Simulation summary

## tetragonal ZrSrO3 (space group I4/mcm), uniaxially strained by +1.6% along [001], zero transverse strain
BLYP results
computed smallest direct gap: 3.525 eV

## Ta3Ge5 (space group Pmmm)
GGA-PBE results
heat of formation: -0.01 eV atom⁻¹

## Co4NiSi10 (space group R-3m)
GGA-PBEsol results
computed Eg: 0.00 eV

## Cu2Hg (space group P-3m1)
DFT-LDA results
density of states within about 0.2 eV of the Fermi energy: 0.304 states/eV per atom

## NiCo3Si8 (space group Pm-3m), -1% [110] uniaxial strain
GFN1-xTB (tight binding) results
E_strained − E_unstrained: 0.279 meV/atom
tension-positive uniaxial stress: -0.774 GPa

## cuprite-type Ag2O, (110) plane strained biaxially by -1.6%
MACE-MPA-0+D3(BJ) (machine-learned potential) results
E_strained − E_unstrained: -0.017 meV/atom
mean biaxial stress (tension positive): 0.013 GPa

## Si (space group Ia-3), (001) plane strained biaxially by -2%
SCC-DFTB (tight binding) results
minimum optical phonon frequency ω_min at the Γ point (imaginary modes negative): 165.9 cm^-1

## L12 Sn3La
GGA-PBE results
polarization-averaged intraband plasma energy: 6.803 eV
directionally averaged resistivity–mean free path product: 9.870 10⁻¹⁶ Ω m²

## SnGeO4 (space group I-4), on the lattice of SnSiO4
GGA-PBE results
remark: without LO-TO splitting
maximum zone-center phonon frequency (no LO-TO splitting): 811 cm^-1

## ZnAl (space group P-6m2)
PET-OMAD-S (machine-learned potential) results
minimum optical phonon frequency ω_min at the Γ point (imaginary modes negative): 117.3 cm^-1

## WZrGe2Si2 (space group C2)
r²SCAN results
density of states within about 0.2 eV of the Fermi energy: 0.202 states/eV per atom

## Ga2In3P2As3 (space group R3m), (0001) plane strained biaxially by +1%
r²SCAN+rVV10 results
computed smallest direct gap: 0.291 eV